tetragonal SrO2(001) on a tetragonal Zn3P2(001) substrate | r²SCAN+rVV10 with HSE06 band edges | valence offset (film less substrate): -3.68 eV | conduction offset (film less substrate): -0.145 eV
rhombohedral Ba3Nb2O8(0001)/cuprite Cu2O(111) | r²SCAN+rVV10 | work of separation: 1.03 J/m² | shortest distance across: 1.86 Å | interface dipole: -2.93 eV
monolayer SnSe2 on Rh(111) | r²SCAN+rVV10 (remark: the sheet didn't stay whole) | unrelaxed work of separation: 5.02 J/m² | spacing: 1.87 Å | work function of the contact: 5.26 eV | change of vacuum level on adding the sheet: -0.160 eV
GaPSZn (#160) | derived from HSE06 and from an estimate of the branch point (r²SCAN+rVV10) | shifted height of the branch point above the conduction-band bottom: -1.752 eV